The (100) facet of Cs2MoOCl5 [I4mm, #107] (3.6 Å film) was studied in DFT-PBEsol, where its net moment equals 0.11 μB per atom. PdNi2 [Immm] was studied in MACE-MPA-0 (machine-learned potential), where its energy of formation equals 0.04 eV per atom. Within DFT-HSE06, Ta substituting for Cd in stannite Cu2CdSiTe4 [I-42m] (20% Ta) (remark: doubtful) is found to have a calculated widest gap near the Fermi level of 0.452 eV and a calculated gap between filled and empty levels of 0.452 eV. SrIr [Pnma, #62] was studied in BEEF-vdW, where its volume equals 28.7 Å³ per atom. Within DFT-PBEsol, a slab model of the (001) surface of ScZrBi (about 8 Å thick (on the ordered crystal's own axes), with Lu for the outermost Sc) is found to have a work function of 2.84 eV. A neutral Fe vacancy in LiSr4Fe3O12 [Im-3m] (40-atom cell) was studied in DFT-PBEsol, where its density of states within about 0.4 eV of the Fermi level equals 0.567 states/eV per atom, its spin polarisation near the Fermi level equals 14.42 %, its net spin moment of the cell equals 14.33 μB and its largest spin moment on one atom equals 2.300 μB. Within DFT-r2SCAN, neutral Y_Po in YPo [Fm-3m, #225] (32-atom cell) is found to have a mean outward shift of the defect site's first shell of neighbours of -0.140 Å and a largest shift of a host atom of 0.140 Å. Within HISS, a (001) film of HfTi2Sb (about 8 Å thick (on the ordered crystal's own axes)) is found to have a work function of 4.06 eV. Within r2SCAN+rVV10+SOC, Sn_Ga in Co2Ga2Ge [P-3m1, #164] (1 in 12) (remark: doubtful: it includes the strain energy of another functional's geometry) is found to have a substitution energy of 0.57 eV. A neutral Y vacancy (6-fold site) in Y8GeAs3Te3 [R-3m] (30-atom cell, from the pure elements) was studied in DFT-HSE06 (remark: doubtful: it includes the strain energy of another functional's geometry), where its defect formation energy equals 2.70 eV. Neutral V_Hg (next to 4 Te) in Hg5SSeTe3 [Cm, #8] (30-atom cell) was studied in vdW-DF-C09 (remark: doubtful), where its net spin moment of the cell equals 0.001 μB. Within optB88-vdW, Hf2CN4 [P-3m1, #164] is found to have an elastic Debye temperature of 292.1 K. Within optPBE-vdW, Ta_V (next to 12 Co) in V3Co7 [C2/m, #12] (1 in 9) is found to have a density of states within about 0.4 eV of the Fermi level of 1.004 states/eV per atom. Within DFT-HSE06, Ga_Zn (site 4 of 5) in MgHg2Zn5S8 [P3m1, #156] (1 in 15) is found to have a substitution energy of 1.55 eV. Within SOGGA, Bi_Pt (site 1 of 2) in VPt3S8 [P-3m1, #164] (1 in 9) is found to have a density of states within about 0.4 eV of the Fermi level of 0.320 states/eV per atom, a spin polarisation near the Fermi level of 55.76 % and a largest spin moment on one atom of 1.224 μB. The (010) facet of Y6Rh5Pd [Cmmm, #65] (21.5 Å film) was studied in HISS, where its work function equals 3.51 eV.